Computed values

c-[CCHCHCHCCHCHCH]* → CHCHCCHCHCHCCH* on Rh(100) by harmonic transition-state theory on r²SCAN+rVV10//rev-vdW-DF2 (remark: the same calculation in rev-vdW-DF2 missed its lab check on barriers) → log10 k$_f$(200 °C) in s⁻¹ 5.9, log10 k$_f$(300 °C) in s⁻¹ 7.2, log10 k$_f$(400 °C) in s⁻¹ 8.1, log10 of the reverse rate constant in s⁻¹ at 300 °C -5.8
reaction MoO2(acac)2* + O* → MoO2(acac)* + CH3C(O)2CHC(CH3)O* on Mo(110) precovered with 4.6 O per nm², 1.75 nm² cell, acac: acetylacetonate by harmonic transition-state theory on RPBE//rev-vdW-DF2 (remark: the barrier may be too high, as the path starts above the reactants' lowest state; the path may rise further; only an estimate, as no saddle converged; may be too fast, as any rise to the separated fragments isn't counted) → 200 °C forward rate constant per site at unit coverages, log10(k/s⁻¹) -20.9, 300 °C forward rate constant per site at unit coverages, log10(k/s⁻¹) -14.9, 400 °C forward rate constant per site at unit coverages, log10(k/s⁻¹) -10.7
Ir(CH$_2$CHCHCH)(ads) → Ir(ads) + CH$_2$CHCHCH(ads) on Ir(100) by harmonic transition-state theory on r²SCAN+rVV10//rev-vdW-DF2 (remark: the same calculation in rev-vdW-DF2 missed its lab check on barriers) → log10 k$_f$(200 °C) in s⁻¹ 5.1, log10 k$_f$(300 °C) in s⁻¹ 6.5, log10 k$_f$(400 °C) in s⁻¹ 7.5, log10 of the site-normalized backward rate constant in s⁻¹ at unit coverages, 300 °C 5.1
reaction Ru(C2H5)Cp(CO)2* + O* → Ru(cyclo[CCHCHCHCH])(C2H5)(CO)2* + OH* on Ru(0001) precovered with 5.0 O per nm², lateral cell area: 1.59 nm² by harmonic transition-state theory on r²SCAN+rVV10//rev-vdW-DF2 (remark: the same calculation in rev-vdW-DF2 missed its lab check on clean surfaces' barriers; may be too fast, as any rise to the separated fragments isn't counted) → 200 °C forward rate constant per site at unit coverages, log10(k/s⁻¹) 3.0, 300 °C forward rate constant per site at unit coverages, log10(k/s⁻¹) 4.6, 400 °C forward rate constant per site at unit coverages, log10(k/s⁻¹) 5.8